Simulation summary

Task: estimate the EAM (force field) result for MoPt(001) [Pmma] (film thickness 14.7 Å).
Answer: surface energy γ 2.07 J/m2

Q: What does DFT-PBEsol give for ordered Sc0.5Al0.5N(110) [P4/mmm] (film thickness 8.7 Å) (remark: doubtful: it includes the strain energy of another functional's geometry)?
A: The surface energy γ is 1.17 J/m2.

Task: estimate the PET-MAD-S 1.6 (machine-learned potential) result for indium(I) chloride(100) [Cmcm] (film thickness 6.4 Å).
Answer: surface energy γ 0.22 J/m2

Task: estimate the DFT (LDA) result for alpha-quartz germania(0001) [P3121] (film thickness 7.5 Å).
Answer: surface energy γ 1.01 J/m2

Task: estimate the PET-MAD-S 1.6 (machine-learned potential) result for Cd3SSeTe(010) [Cm] (film thickness 6.5 Å).
Answer: surface energy γ 0.38 J/m2

Task: estimate the DFT-PBEsol result for calcium nitride hydride(10-10) [P-3m1] (film thickness 9.0 Å).
Answer: surface energy γ 0.85 J/m2

Q: What does DFT-PBE give for hexagonal lithium peroxide(11-20) [P63/mmc] (film thickness 4.7 Å)?
A: The surface energy γ is 0.86 J/m2.

Task: estimate the DFT-r2SCAN result for PtSn4(110) [Ccce] (film thickness 11.2 Å).
Answer: surface energy γ 0.63 J/m2

Task: estimate the DFT-PBE result for CuPt-ordered GaAs0.5Sb0.5(11-20) [R3m] (film thickness 4.2 Å).
Answer: surface energy γ 0.36 J/m2

Q: What does MACE-MPA-0 (machine-learned potential) give for the (010) surface of ZrGe [Pnma] (7.9 Å film)?
A: The surface energy γ is 1.50 J/m2.

Task: estimate the PET-MAD-S 1.6 (machine-learned potential) result for ordered Hf0.25Zr0.75(0001) [P63/mmc] (film thickness 7.6 Å).
Answer: surface energy γ 1.88 J/m2

Q: What does LDA (VWN) give for the (11-20) surface of TaN [P-6m2] (5.8 Å film) (remark: doubtful: it includes the strain energy of another functional's geometry)?
A: The surface energy γ is 3.58 J/m2.

Q: What does DFT (LDA) give for CoGa3(100) [P42/mnm] (film thickness 6.3 Å) (remark: doubtful: it includes the strain energy of another functional's geometry)?
A: The surface energy γ is 1.79 J/m2.

Q: What does DFT-PBE give for the (001) surface of LiCoAs [P4/nmm] (6.1 Å film) (remark: doubtful: it includes the strain energy of another functional's geometry)?
A: The surface energy γ is 0.36 J/m2.

Q: What does PET-OMat-S (machine-learned potential) give for Nb2Cr2CN(010) [P21/m] (film thickness 6.1 Å)?
A: The surface energy γ is 2.68 J/m2.

Task: estimate the DFT-PBEsol result for CaZnBiF(100) [P4/nmm] (film thickness 6.3 Å).
Answer: surface energy γ 0.50 J/m2

When SiO2 (amorphous) is measured, the mean surface energy is 0.27 J/m² (surface enthalpy).
Q: What does PBEsol+D3(BJ) give for silicon dioxide(010) [Cc] (film thickness 12.8 Å) (remark: doubtful: it includes the strain energy of another functional's geometry)?
A: The surface energy γ is 1.92 J/m2.

Task: estimate the MACE-MPA-0 (machine-learned potential) result for palladium diarsenide(001) [Pa-3] (film thickness 6.0 Å).
Answer: surface energy γ 0.64 J/m2

Task: estimate the DFT-PBE result for the (100) surface of CsLiBr2 [P4/nmm] (7.8 Å film).
Answer: surface energy γ 0.15 J/m2

Task: estimate the WC result for wurtzite cadmium selenide(10-10) (film thickness 3.8 Å) (remark: doubtful: it includes the strain energy of another functional's geometry).
Answer: surface energy γ 0.26 J/m2

Task: estimate the PET-OMat-S (machine-learned potential) result for the (010) surface of CoPtNi [Imm2] (7.3 Å film).
Answer: surface energy γ 2.27 J/m2

Q: What does DFT-PBEsol give for the (11-20) surface of Ca2N [R-3m] (3.6 Å film)?
A: The surface energy γ is 0.67 J/m2.

Task: estimate the rigid-ion Morse (force field) result for the (001) surface of Al4GeO8 [C2/m] (15.2 Å film).
Answer: surface energy γ 2.41 J/m2

Q: What does DFT-PBE give for Cu2GaAlO4(010) [C2/m] (film thickness 4.4 Å)?
A: The surface energy γ is 1.13 J/m2.